HSE06 hybrid DFT run on Au₂SiO₃ (P2₁2₁2₁) finished: average volume per atom = 16.1 Å³/atom